First-principles data

formula & space group & functional & result \\
\hline
trigonal F6 Ga1 Na1 Zn1 & P-31c & r²SCAN shifted to the HSE06 gap & refractive index at long wavelengths 1.41; electronic permittivity 1.99; refractive index at 589 nm 1.42; birefringence at long wavelengths 0.021; birefringence at 589 nm 0.022; Abbe number 100 \\
Gd4NCl5 & C2/m & r²SCAN shifted to the HSE06 gap & refractive index at long wavelengths 4.32; electronic permittivity 18.6; refractive index at 589 nm 2.56; birefringence at long wavelengths 3.281; birefringence at 589 nm 0.296; onset of direct absorption at 1 per μm 0.48 eV \\
BaPt4P6 & C2/c & r²SCAN shifted to the HSE06 gap & refractive index at long wavelengths 3.91; electronic permittivity 15.3; refractive index at 589 nm 4.82; birefringence at long wavelengths 0.037; birefringence at 589 nm 0.247; onset of direct absorption at 1 per μm 1.31 eV \\
tetragonal Co1 Fe1 Mg30 O32 & P4/mmm & r²SCAN+U shifted to the HSE06 gap & refractive index at long wavelengths 1.72; electronic permittivity 2.97; refractive index at 589 nm 1.74; birefringence at long wavelengths 0.002; birefringence at 589 nm 0.002; Abbe number 58 \\